Simulation summary

[r²SCANh] ordered ScTa₀.₅Nb₀.₅O₄ in P2, No. 3, -2.25% uniaxial strain along [001]: calculated smallest direct gap = 5.138 eV
[GGA-PBEsol] NiPd in P6̄m2, No. 187: density of states within about 0.2 eV of the Fermi level = 1.947 states/eV per atom, spin polarisation near the Fermi level = -82.10 %, shear modulus (Hill average) = 64.41 GPa, Young's modulus (Hill average) = 175.0 GPa, elastic constant C11 = 298.9 GPa, elastic constant C12 = 161.7 GPa